Simulation summary

[G0W0 with spin-orbit coupling] GaThSe3 [R-3]: theoretical bandgap = 2.0 eV
[r²SCAN+rVV10] BiSbS₃ [Pnma]: theoretical bandgap = 1.3 eV
[r2SCAN] GeSiS₃ [P2₁/c]: theoretical bandgap = 2.5 eV
[HSE06] RbGaSe₃ [Cc]: theoretical bandgap = 2.6 eV
[HSE06] LaLu₃Cr₆O₂₄ [P1̄]: theoretical bandgap = 3.9 eV
[HSE06] LiGdHg30Se8S24 [Cm]: theoretical bandgap = 0.8 eV
[HSE06] LiCa₃SiS₃ [I4̄3m]: theoretical bandgap = 2.1 eV
[HSE06] NbOsSb [Pnma]: theoretical bandgap = 0.0 eV
[r2SCAN] InNb₂MoO₆ [Amm2]: theoretical bandgap = 0.0 eV
[r2SCAN] BaY2Pd3 [Cmcm]: theoretical bandgap = 0.0 eV
[r2SCAN] CaAcMgPI₄ [P3m1]: theoretical bandgap = 2.5 eV
[HSE06] Ac₂MgGeO₆ [Cmc2₁]: theoretical bandgap = 4.8 eV